{"formula": "orthorhombic KGa2Cl7 (potassium gallium chloride)", "sg": "Pna2_1", "xc": "r2SCAN+rVV10", "VBM-referenced center of mass of the occupied Cl 3p partial DOS [eV]": -1.25}
{"formula": "rhombohedral Tl3Y3HfTe8 (thallium yttrium hafnium telluride)", "sg": "R-3m", "xc": "r2SCAN+rVV10", "VBM-referenced center of mass of the occupied Te 5s partial DOS [eV]": -11.17, "5p orbital population per Te atom (occupied states)": 4.5, "VBM-referenced center of mass of the occupied Te 5p partial DOS [eV]": -2.66}
{"formula": "NpSe2BrCl", "sg": "P-1", "xc": "r2SCAN+rVV10", "VBM-referenced center of mass of the occupied Br 4p partial DOS [eV]": -2.46, "3p orbital population per Cl atom (occupied states)": 5.3, "VBM-referenced center of mass of the occupied Cl 3p partial DOS [eV]": -3.22}
{"formula": "BaPbMgTe3", "sg": "P21/m", "xc": "r2SCAN+rVV10", "VBM-referenced center of mass of the occupied Te 5s partial DOS [eV]": -10.26, "5p orbital population per Te atom (occupied states)": 5.0, "VBM-referenced center of mass of the occupied Te 5p partial DOS [eV]": -1.66}